formula  space group  case  theory  result
Co2Pt3Ni  P-3m1  -  r²SCAN  volume 13.3 Å³/atom
Rb2Zn3S4  Ibam  Sb atom occupying a S lattice site, 1 out of 16  HSE06  lattice constant a 5.840 Å; lattice constant b 11.25 Å; lattice constant c 13.79 Å; mean distance from the doped site to its 3 nearest neighbours 2.676 Å; change in volume per atom 2.431 %
Y4CSeS2  P2/m  Br atom occupying a S lattice site (site 2 of 2), 1 out of 8  PET-MAD-S 1.6 (machine-learned potential)  substitution energy 1.13 eV
double perovskite Ca2ScSbO6  -  (010)-oriented surface, 11.3 Å thin film  MACE-MPA-0+D3(BJ) (machine-learned potential)  surface energy 1.67 J/m2